{"formula": "gaseous Fe(acac)2⁻", "case": "quartet, anion of: bis(acetylacetonato)iron", "xc": "r2SCAN-D4//ωB97X-D3(BJ)", "remark": "the doublet is spin-contaminated, so the true gap may differ much", "electronic spin-state splitting E_doublet − E_quartet [eV]": 0.11}
{"formula": "neon–indium neutral-atom pair in isolation", "case": "lowest-energy electronic state found", "xc": "scalar-relativistic r2SCAN", "HOMO energy at 0.2 Å [eV]": -6.27, "HOMO energy at 0.25 Å [eV]": -6.16, "HOMO energy at 0.3 Å [eV]": -5.97, "HOMO energy at 0.35 Å [eV]": -5.44, "HOMO energy at 0.4 Å [eV]": -5.22, "HOMO energy at 0.45 Å [eV]": -5.33}
{"formula": "a-InGaZnO₄ cooled at a rate of 270 × 10¹² K/s", "case": "O atom (neighbours Ga at 1.89 Å (which has 4 O), Ga at 1.91 Å (4 O), Ga at 1.98 Å (4 O); 1.68 Å from the defect) at an O vacancy (charge +2; the missing O was bonded to 1 In and 2 Ga; nearest metals Ga at 1.6 Å, Ga at 2.1 Å, In at 2.3 Å, In at 3.3 Å and Zn at 3.6 Å)", "xc": "LAK on r2SCAN geometries", "remark": "such values missed their lab check; a learned potential made the glass; includes a lasting rearrangement of the glass", "NQCC C_Q for ¹⁷O [MHz]": 5.87, "electric-field-gradient (EFG) asymmetry η": 0.49}
{"formula": "CH3CCHC(CH3)O adsorbed on Co/Si-terminated CoSi(100)", "xc": "optB88-vdW//rev-vdW-DF2", "remark": "the same calculation in rev-vdW-DF2 missed its lab check", "formation energy relative to CH₄(g), H₂O(g) and H₂(g) [eV]": 3.99}
{"formula": "non-crystalline In–Ga–Zn oxide with [In]:[Ga]:[Zn] = 1:3:6", "case": "O atom (bonded to 2 Ga and 1 Zn; to 2 Ga and 2 Zn without the defect; 3.35 Å from the defect) at an O vacancy (charge +2; the missing O was bonded to 1 Ga and 2 Zn; nearest metals Ga at 1.8 Å, Zn at 2.6 Å, Zn at 3.0 Å, Zn at 3.3 Å and Zn at 3.5 Å)", "xc": "LAK on r2SCAN geometries", "remark": "such values missed their lab check; a learned potential made the glass; includes a lasting rearrangement of the glass", "NQCC C_Q for ¹⁷O [MHz]": 4.83}
{"formula": "Ruddlesden–Popper (RP) compound Ba₃Ti₂O₇", "case": "fully optimized at 0 GPa", "xc": "r2SCAN+rVV10", "remark": "not checked against measurements", "energy relative to 2 perovskite BaTiO3 + 1 rock-salt BaO [meV per formula unit]": -377.2}
{"formula": "unsupported (001) nanosheet comprising 6 cationic layers of orthorhombic Pca21-ZrO₂", "case": "polar direction c, 1×2 lateral cell, positive face capped with 2 OH⁻ and negative face with 2 H⁺, 1 Sr atoms on the Zr sublattice and 1 vacant O site per 53 Å² cell, dopants confined to the outermost cation layer of the negative-polarity face", "xc": "r2SCAN on r2SCAN+rVV10 geometries", "remark": "not checked against measurements; sensitive to the arrangement of H", "E_vac offset change vs. undoped film (P+ face minus P− face) [eV]": -0.75}
{"formula": "reaction Ni(dmap)2(g) + 2 SiH4(g) → NiSi2(s) + 2 CH3N(CH3)CH2C(CH3)O(g) + 5 H2(g)", "case": "dmap: 1-dimethylamino-2-propoxide", "xc": "RPBE//rev-vdW-DF2", "remark": "this method missed its lab check, putting depositions too far uphill", "ΔE_rxn (electronic) [eV]": -0.79, "Gibbs reaction energy at 200 °C, all gases at 1 bar each [eV]": -4.06, "Gibbs reaction energy at 300 °C, all gases at 1 bar each [eV]": -4.65, "Gibbs reaction energy at 400 °C, all gases at 1 bar each [eV]": -5.25}
{"formula": "non-crystalline In–Ga–Zn oxide with [In]:[Ga]:[Zn] = 5:1:6", "case": "Zn atom (bonded to 5 O at 1.98 to 2.25 Å), defect-free, melt-quenched sample 1", "xc": "HSE06 on r2SCAN geometries", "remark": "such values missed their lab check; a learned potential made the glass; the sign means little, as η is near 1", "nuclear quadrupole coupling constant C_Q of ⁶⁷Zn [MHz]": 13.1}
{"formula": "electron-attachment-induced SH loss from gas-phase TeH(SH) giving TeH⁻", "xc": "CCSD(T)//ωB97X-D3(BJ)", "remark": "not checked against measurements", "0 K thermochemical threshold energy [eV]": 0.07}
{"formula": "the reaction (CH3)3CN* → CH3C(CH2)(CH3)N* + H* on Al-terminated Al3Ta(110)", "xc": "r2SCAN+rVV10//rev-vdW-DF2", "remark": "not checked against measurements", "ΔEr (each adsorbed species calculated separately) [eV]": 1.02}
{"formula": "eta-AuSn₄", "sg": "Ccce", "case": "crystal structure from r2SCAN, cell edges c, a, b in order of increasing length", "xc": "r2SCAN with spin–orbit coupling + Boltzmann transport with a constant mean free path", "remark": "the same calculation in r2SCAN missed its lab check", "Hall carrier concentration nH at 295 K (from the magnitude of the mean RH) [×10²² cm⁻³]": 7.07, "ratio of Hall mobility to mean free path (in nm) at 295 K [cm2/V·s]": 0.568}
{"formula": "fourth transition state in the aqueous cleavage of the Si-O bond of SiF2-O in the ring SiF2O(SiH2O)3 (a cluster model of SiO2) by acid hydrolysis with H3O⁺", "case": "3 further explicit waters, etchant at 1 mol/L, associative path; at this point: Si-O breaks", "xc": "ωB97M-V/SMD//B3LYP-D4", "bond order (Wiberg) of the Si–O linkage to the departing fragment": 0.21, "intrinsic atomic orbital partial charge on the central silicon atom [e]": 2.02, "IAO atomic charge on the departing O atom [e]": -0.86}
{"formula": "La–Y co-doped polar o-phase HfO₂ (Pca2_1) with La on 6.25% and Y on 6.25% of cation sites, compensated by vacancies on 3.12% of O sites", "case": "stress-free, one Hf₂₈La₂Y₂O₆₂ SQS, homogeneous ferroelectric reversal, oxygen shifting across the cation planes via the Pbcm phase", "xc": "HSE06 on r2SCAN+rVV10 geometries", "remark": "not checked against measurements", "activation barrier for ferroelectric switching [meV per formula unit]": 188.8}
{"formula": "H/Si(111) at a coverage of one H on every top-layer Si atom", "case": "etch step (*Si)3SiCl + H2O(g) → (*Si)2SiCl(OH) + *SiH (H2O breaking the Si-Si back bond), 1.15 nm² slab model", "xc": "RPBE//r2SCAN+rVV10", "remark": "not checked against measurements", "initial-state adsorption energy Ead (negative for binding) [eV]": 0.02, "product energy minus the sum of the isolated reactant energies [eV]": 0.68}
{"formula": "beta-Si3N4", "sg": "P63/m", "case": "interstitial C, net spin 1 μB at charge -1 and 0 μB at charge -2, in a metastable form at charge -1", "xc": "HISS", "remark": "this method missed its lab check", "ε(-1/-2) − Ev [eV]": 3.59, "Ec − ε(-1/-2) [eV]": 3.03}